Simulation summary

[r2SCAN] ScGaS2 (space group R-3m): density = 3.54 g/cm³, energy above competing phases = 159 meV/atom, cohesive energy = 4.60 eV/atom